{"compound": "NaLiFe2P2", "space_group": "P4mm", "system": "Sb substituting for P (site 2 of 2), 1 in 8", "method": "r2SCAN", "density of states within about 0.4 eV of the Fermi energy [states/eV per atom]": 0.555}